{"compound": "PbSn4Se5", "space_group": "I4/mmm, #139", "system": "(110) face, t_film = 12.0 Å", "method": "GGA-PBE", "calculated lowest direct bandgap [eV]": 0.468}
{"compound": "GaSe", "space_group": "P63/mmc", "method": "r²SCAN", "D(E) averaged from about 0.2 eV below to about 0.2 eV above EF [states/eV per atom]": 0.284}
{"compound": "CoCuSi2", "space_group": "Pmc2_1, #26", "method": "GGA-PBEsol", "D(E) averaged from about 0.2 eV below to about 0.2 eV above EF [states/eV per atom]": 0.305}
{"compound": "InBSb2", "space_group": "P3m1, #156", "system": "(11-20) face, t_film = 4.0 Å", "method": "LDA", "valence band maximum below the vacuum level [eV]": 5.0}
{"compound": "BN", "space_group": "P-6m2, #187", "system": "2D sheet, 2-layer slab", "method": "LDA", "remark": "doubtful", "E_vac − E_CBM [eV]": 1.8, "measured": "BN (cubic, F-43m): electron affinity -0.3 eV"}
{"compound": "MoWTe4", "system": "sheet", "method": "GGA-PBE", "highest zone-center phonon frequency of the computed cell [cm-1]": 278.0}
{"compound": "Ge", "space_group": "P4_32_12, #96", "method": "GGA-PBEsol", "unit cell dimension a [Å]": 5.929, "lattice constant c [Å]": 7.001, "calculated density [g/cm^3]": 5.881, "⟨dNN⟩ [Å]": 2.490, "smallest separation between two non-hydrogen atoms [Å]": 2.490, "measured": "a = 5.93, c = 6.98 Å (γ-Ge, tetragonal, decompressed from β-Ge), density 5880 kg/m³ (γ, tP12, metastable, decompressed from high pressure)"}
{"compound": "InGaAlAs3", "space_group": "P3m1", "system": "(11-20) surface, 6.2 Å film", "method": "GGA-PBE", "E_vac − E_CBM [eV]": 4.6}